First-principles data

Calculations on tantalum and nitrogen co-doped monoclinic Hf<sub>0.5</sub>Zr<sub>0.5</sub>O<sub>2</sub> (P21/c) with cation-site and anion-site dopant fractions of 12.5% and 6.25% respectively (no applied stress, one SQS realization with cell contents Hf<sub>14</sub>Zr<sub>14</sub>Ta<sub>4</sub>O<sub>60</sub>N<sub>4</sub>) with r2SCAN+rVV10 (remark: not checked against measurements) yield a VRH bulk modulus of 207 GPa and a VRH shear modulus of 102 GPa. With harmonic transition-state theory on rev-vdW-DF2, we obtain for the reaction EtCpH* → (EtCp)* + H* on Al-terminated Ni2Al3(10-11) (EtCpH: 1-ethylcyclopentadiene) (remark: this method missed its lab check on barriers) a 200 °C forward rate constant, log10(k/s⁻¹) of 8.5, a 300 °C forward rate constant, log10(k/s⁻¹) of 9.4, a 400 °C forward rate constant, log10(k/s⁻¹) of 10.1, a log10 of the reverse rate constant in s⁻¹ at 300 °C, per site at unit coverages of 5.6 and a reactive sticking coefficient at 300 °C (log10) of 0.0.